DFT (PBEsol) gives the (100) surface plane of tetragonal PtNi2Cu5 in I4/mmm, #139 (3.6 Å thick) an electron work function of 5.08 eV.
PBE0 gives the point defect Ir(As) in orthorhombic Ag3AsS4 in Pmn21, #31 (1 out of 4) a theoretical maximum gap around the Fermi energy of 2.018 eV and a theoretical E_gap (HOMO-LUMO) of 2.018 eV.
r2SCAN+SOC gives orthorhombic MgHg2SSe2 in Cmc21, #36 a theoretical band gap of 0.72 eV.
r2SCAN meta-GGA predicts that cubic WMo2Al in Fm-3m, #225 has a density of states N(E) averaged over approximately E_F ± 0.4 eV of 0.816 states/eV per atom.